{"compound": "Y2HfO5", "space_group": "Pnma", "method": "G0W0 with spin-orbit coupling", "calculated band gap Eg [eV]": 5.27}
{"compound": "Ti5Re4Al", "space_group": "R-3m", "method": "r²SCAN", "ρ [g/cm³]": 11.11, "energy relative to the most stable decomposition products [meV per atom]": 17, "E_coh per atom [eV atom⁻¹]": 6.21, "D(EF) [per eV per atom]": 0.72}
{"compound": "Li₂O₄Rb₂Si", "space_group": "P1̄, No. 2", "method": "HSE06", "calculated band gap Eg [eV]": 5.73}
{"compound": "Bi₃In₃La₂", "space_group": "Pmmm, No. 47", "method": "r2SCAN+rVV10, from the optical spectrum", "Drude plasma energy ħω_p [eV]": 5.31}